DFT results

## La4AsTe3 [R-3m], (10-10) surface, 3.8 Å film
HSE06 results
DOS near E_F (about ±0.2 eV): 0.624 states/eV per atom

## RuAgKCl6 [P312]
r2SCAN results
maximum local spin moment: 1.290 μB

## VRuCoSi3 [R3m], Pd substituting for Ru, 1 in 4
LDA results
DOS near E_F (about ±0.4 eV): 0.624 states/eV per atom

## SrGeF, (11-20) film, about 8 Å thick (on the ordered crystal's own axes), with Sn for the outermost Ge
PBEsol results
calculated minimum vertical band gap: 0.374 eV